Computed values

With LAK on r2SCAN geometries, we obtain for an O atom (bonded to 2 In and 1 Ga; 3.40 Å from the defect) at an O vacancy (charge 0; the missing O was bonded to 2 In and 1 Ga; nearest metals In at 1.6 Å, Ga at 1.6 Å, In at 2.3 Å, In at 3.2 Å and Ga at 3.5 Å) in In-Ga-O in the amorphous phase (In:Ga at. ratio 3:1) (remark: such values missed their lab check; a learned potential made the glass) a nuclear quadrupole coupling constant C_Q of ¹⁷O of 3.80 MHz.
Calculations on an O atom (bonded to 1 In and 3 Zn; 2.99 Å from the defect) at an O vacancy holding two H (charge +2; as one H on metal and a hydroxyl; the missing O was bonded to 2 In and 2 Zn; nearest metals Zn at 1.8 Å, In at 2.4 Å, In at 2.4 Å, Zn at 2.8 Å and Zn at 3.6 Å) in In-Zn-O in the amorphous phase (In:Zn at. ratio 1:5) with LAK on r2SCAN geometries (remark: such values missed their lab check; a learned potential made the glass) yield a nuclear quadrupole coupling constant C_Q of ¹⁷O of 1.94 MHz.
With HSE06 on r2SCAN geometries, we obtain for an O atom (bonded to 2 Ga and 2 Zn; 3.98 Å from the defect) at an O vacancy with two H 3.4 and 5.8 Å away (charge +2; as one H on metal and a hydroxyl; the missing O was bonded to 2 Ga and 1 Zn; the metals nearest to the vacant site are Ga at 1.7 Å, Ga at 2.0 Å, Zn at 2.2 Å, Ga at 3.3 Å and Zn at 3.4 Å) in Ga-Zn-O in the amorphous phase (Ga:Zn at. ratio 2:1) (remark: such values missed their lab check; a learned potential made the glass; includes a lasting rearrangement of the glass) a nuclear quadrupole coupling constant C_Q of ¹⁷O of -2.95 MHz.
With DFT (r2SCAN), we obtain for an O atom (bonded to 2 In and 2 Ga; 3.58 Å from the defect) at an O vacancy holding two H (charge +2; as one H on metal and a hydroxyl; the missing O was bonded to 4 In; nearest metals In at 2.1 Å, In at 2.2 Å, In at 2.5 Å, In at 2.6 Å and Ga at 3.6 Å) in In-Ga-O in the amorphous phase (In:Ga at. ratio 2:1) (remark: such values missed their lab check; a learned potential made the glass) a nuclear quadrupole coupling constant C_Q of ¹⁷O of -3.08 MHz and a quadrupole asymmetry parameter η of 0.74.
Calculations on an O atom (bonded to 3 In and 1 Ga; 3.14 Å from the defect) at an O vacancy holding one H (charge -1; as H on metal; the missing O was bonded to 4 In; nearest metals In at 2.2 Å, In at 2.3 Å, In at 2.5 Å, In at 2.6 Å and Ga at 3.5 Å) in a-InGaZnO (In:Ga:Zn = 3:1:1) with LAK on r2SCAN geometries (remark: such values missed their lab check; a learned potential made the glass; it may ionize in a larger cell; metals trap two of the electrons, and in HSE06 such forms are almost never as stable as charge +1; the sign means little, as η is near 1) yield a nuclear quadrupole coupling constant C_Q of ¹⁷O of 2.85 MHz.
Calculations on an O atom (bonded to 1 In and 2 Ga at 1.83 to 2.03 Å) in In-Ga-O in the amorphous phase (In:Ga at. ratio 1:2) (pristine structure from quench run 4) with LAK on r2SCAN geometries (remark: such values missed their lab check; a learned potential made the glass) yield a nuclear quadrupole coupling constant C_Q of ¹⁷O of 4.92 MHz.
With DFT (r2SCAN), we obtain for an O atom (bonded to 4 Zn; 3.61 Å from the defect) at an O vacancy (charge +2; the missing O was bonded to 2 Ga and 1 Zn; nearest metals Ga at 1.4 Å, Zn at 2.2 Å, Ga at 2.5 Å, Zn at 2.7 Å and Zn at 2.8 Å) in amorphous In-Ga-Zn oxide (In:Ga:Zn = 2:1:3) (remark: such values missed their lab check; a learned potential made the glass; includes a lasting rearrangement of the glass) a nuclear quadrupole coupling constant C_Q of ¹⁷O of -2.73 MHz and a quadrupole asymmetry parameter η of 0.86.
With DFT (r2SCAN), we obtain for an O atom (bonded to 1 In and 3 Zn; 2.44 Å from the defect) at interstitial H (charge +1; as a hydroxyl; nearest metals Zn at 2.3 Å, Zn at 2.5 Å, Zn at 2.5 Å, In at 2.6 Å and Zn at 2.7 Å) in In-Zn-O in the amorphous phase (In:Zn at. ratio 1:2) (remark: such values missed their lab check; a learned potential made the glass) a nuclear quadrupole coupling constant C_Q of ¹⁷O of 3.71 MHz and a quadrupole asymmetry parameter η of 0.23.
With DFT (r2SCAN), we obtain for an O atom (bonded to 2 Ga and 1 Zn; 3.69 Å from the defect) at an O vacancy (charge +2; the missing O was bonded to 2 Ga and 1 Zn; nearest metals Zn at 1.5 Å, Ga at 2.1 Å, Ga at 2.9 Å, Zn at 3.1 Å and Ga at 3.3 Å) in amorphous Ga-Zn oxide (Ga:Zn = 1:1) (remark: such values missed their lab check; a learned potential made the glass; includes a lasting rearrangement of the glass) a nuclear quadrupole coupling constant C_Q of ¹⁷O of 5.12 MHz and a quadrupole asymmetry parameter η of 0.53.
With DFT (r2SCAN), we obtain for an O atom (bonded to 2 In and 1 Ga; 3.33 Å from the defect) at an O vacancy holding one H (charge +1; as H on metal; the missing O was bonded to 1 In and 2 Ga; nearest metals Ga at 1.6 Å, In at 2.1 Å, Ga at 2.1 Å, In at 3.5 Å and Ga at 3.7 Å) in In-Ga-O in the amorphous phase (In:Ga at. ratio 1:1) (remark: such values missed their lab check; a learned potential made the glass) a nuclear quadrupole coupling constant C_Q of ¹⁷O of 3.84 MHz and a quadrupole asymmetry parameter η of 0.73.
With DFT (r2SCAN), we obtain for an O atom (bonded to 4 In; 3.07 Å from the defect) at interstitial H (charge -1; as H on metal; nearest metals In at 1.9 Å, In at 1.9 Å, In at 3.1 Å, In at 3.3 Å and Zn at 3.4 Å) in In-Zn-O in the amorphous phase (In:Zn at. ratio 5:1) (remark: such values missed their lab check; a learned potential made the glass; usually not the lowest form at this charge) a nuclear quadrupole coupling constant C_Q of ¹⁷O of 2.06 MHz and a quadrupole asymmetry parameter η of 0.59.
Calculations on an O atom (bonded to 3 In and 1 Zn; 3.05 Å from the defect) at an O vacancy (charge 0; the missing O was bonded to 2 In and 2 Zn; nearest metals Zn at 1.7 Å, In at 1.8 Å, In at 2.1 Å, Zn at 2.3 Å and Zn at 3.0 Å) in amorphous In-Zn oxide (In:Zn = 1:1) with DFT (r2SCAN) (remark: such values missed their lab check; a learned potential made the glass) yield a nuclear quadrupole coupling constant C_Q of ¹⁷O of -3.28 MHz and a quadrupole asymmetry parameter η of 0.85.
Calculations on an O atom (bonded to 2 Ga and 1 Zn; 3.25 Å from the defect) at an O vacancy (charge +2; the missing O was bonded to 3 Ga; nearest metals Ga at 2.2 Å, Ga at 2.3 Å, Ga at 2.4 Å, Ga at 2.9 Å and Ga at 3.3 Å) in amorphous Ga-Zn oxide (Ga:Zn = 5:1) with LAK on r2SCAN geometries (remark: such values missed their lab check; a learned potential made the glass) yield a nuclear quadrupole coupling constant C_Q of ¹⁷O of 5.07 MHz.
With LAK on r2SCAN geometries, we obtain for an O atom (bonded to 2 In, 1 Ga and 1 Zn at 1.91 to 2.32 Å) in a-InGaZnO (In:Ga:Zn = 3:2:1) (pristine structure from quench run 6) (remark: such values missed their lab check; a learned potential made the glass; the sign means little, as η is near 1) a nuclear quadrupole coupling constant C_Q of ¹⁷O of -2.40 MHz.
Calculations on an O atom (bonded to 3 Ga; 2.72 Å from the defect) at an O vacancy (charge +2; the missing O was bonded to 3 Ga; nearest metals Ga at 2.0 Å, Ga at 2.2 Å, Ga at 2.6 Å, Ga at 3.1 Å and Ga at 3.4 Å) in amorphous form of Ga2O3 with DFT (r2SCAN) (remark: such values missed their lab check; a learned potential made the glass) yield a nuclear quadrupole coupling constant C_Q of ¹⁷O of 6.94 MHz and a quadrupole asymmetry parameter η of 0.34.
With LAK on r2SCAN geometries, we obtain for an O atom (bonded to 1 In and 2 Ga at 1.86 to 2.27 Å) in a-InGaZnO (In:Ga:Zn = 2:3:1) (pristine structure from quench run 5) (remark: such values missed their lab check; a learned potential made the glass) a nuclear quadrupole coupling constant C_Q of ¹⁷O of 5.28 MHz.
Calculations on an O atom (bonded to 2 In and 2 Zn at 1.90 to 2.34 Å) in In-Zn-O in the amorphous phase (In:Zn at. ratio 2:1) (pristine structure from quench run 7) with r2SCAN with semicore states (remark: such values missed their lab check; a learned potential made the glass) yield a nuclear quadrupole coupling constant C_Q of ¹⁷O of -1.72 MHz.
With LAK on r2SCAN geometries, we obtain for an O atom (bonded to 3 In at 2.04 to 2.11 Å) in a-InGaZnO (In:Ga:Zn = 10:1:1) (pristine structure from quench run 5) (remark: such values missed their lab check; a learned potential made the glass) a nuclear quadrupole coupling constant C_Q of ¹⁷O of -3.41 MHz.
With HSE06 on r2SCAN geometries, we obtain for an O atom (neighbours Ga at 1.81 Å (which has 4 O), Ga at 1.82 Å (4 O); 3.42 Å from the defect) at an O vacancy with one H 2.1 Å away (charge -1; as H on metal; the missing O was bonded to 1 In, 1 Ga and 1 Zn; the metals nearest to the vacant site are Zn at 1.5 Å, Ga at 1.6 Å, In at 2.4 Å, Ga at 3.1 Å and Zn at 3.3 Å) in a-InGaZnO (In:Ga:Zn = 1:3:2) (remark: such values missed their lab check; a learned potential made the glass; the structure isn't a minimum in HSE06; metals trap two of the electrons, and in HSE06 such forms are almost never as stable as charge +1) a nuclear quadrupole coupling constant C_Q of ¹⁷O of 5.02 MHz and a quadrupole asymmetry parameter η of 0.82.
With LAK on r2SCAN geometries, we obtain for an O atom (bonded to 3 Ga; 3.97 Å from the defect) at interstitial H (charge -1; as H on metal; nearest metals Ga at 1.6 Å, Ga at 1.8 Å, Zn at 2.8 Å, Ga at 3.1 Å and In at 3.2 Å) in a-InGaZnO (In:Ga:Zn = 1:4:1) (remark: such values missed their lab check; a learned potential made the glass; usually not the lowest form at this charge) a nuclear quadrupole coupling constant C_Q of ¹⁷O of 5.92 MHz.
With LAK on r2SCAN geometries, we obtain for an O atom (bonded to 3 Ga; 3.77 Å from the defect) at an O vacancy with two H 2.2 and 4.7 Å away (charge +2; as one H on metal and a hydroxyl; the missing O was bonded to 2 In, 1 Ga and 1 Zn; the metals nearest to the vacant site are Zn at 2.0 Å, Ga at 2.1 Å, In at 2.5 Å, In at 2.9 Å and Ga at 3.2 Å) in a-InGaZnO (In:Ga:Zn = 1:2:1) (remark: such values missed their lab check; a learned potential made the glass) a nuclear quadrupole coupling constant C_Q of ¹⁷O of 4.67 MHz.
Calculations on an O atom (bonded to 2 In and 2 Zn; 3.69 Å from the defect) at an O vacancy holding two H (charge 0; as one H on metal and a hydroxyl; the missing O was bonded to 2 In and 1 Ga; nearest metals Ga at 1.9 Å, In at 2.3 Å, In at 2.5 Å, Zn at 3.2 Å and Zn at 3.8 Å) in a-InGaZnO (In:Ga:Zn = 5:1:6) with DFT (r2SCAN) (remark: such values missed their lab check; a learned potential made the glass; it may ionize in a larger cell) yield a nuclear quadrupole coupling constant C_Q of ¹⁷O of -2.46 MHz and a quadrupole asymmetry parameter η of 0.42.
Calculations on an O atom (bonded to 2 In and 2 Zn; 3.02 Å from the defect) at an O vacancy (charge 0; the missing O was bonded to 1 Ga and 3 Zn; nearest metals Zn at 1.2 Å, Ga at 1.9 Å, Zn at 2.3 Å, Zn at 2.6 Å and Zn at 3.6 Å) in a-InGaZnO (In:Ga:Zn = 2:1:2) with LAK on r2SCAN geometries (remark: such values missed their lab check; a learned potential made the glass) yield a nuclear quadrupole coupling constant C_Q of ¹⁷O of 3.40 MHz.
Calculations on an O atom (bonded to 1 In and 2 Ga; 3.00 Å from the defect) at an O vacancy (charge +2; the missing O was bonded to 1 In, 2 Ga and 1 Zn; nearest metals In at 1.9 Å, Ga at 2.2 Å, Zn at 2.2 Å, Ga at 2.3 Å and Zn at 2.9 Å) in a-InGaZnO (In:Ga:Zn = 2:1:1) with HSE06 on r2SCAN geometries (remark: such values missed their lab check; a learned potential made the glass) yield a nuclear quadrupole coupling constant C_Q of ¹⁷O of 5.12 MHz.